DFT results

At the PBEsol with a finer k-mesh on r2SCAN+rVV10 geometries level, a shorted capacitor of polar (Pca21) Hf0.5Zr0.5O2 (001) between W(110) electrodes (8 cation planes thick, ordered alloy, bcc W strained to fit the film, abrupt single-domain model, polarization counted from cubic fluorite, with 1/2 O removed for each outermost cation at its top interface, polarized away from the top interface) (remark: not checked against measurements; includes any change in the interface's reconstruction) shows an energy relative to the stoichiometric interface (O$_2$ reference at 0 K, uncorrected) of 4.22 eV per O removed.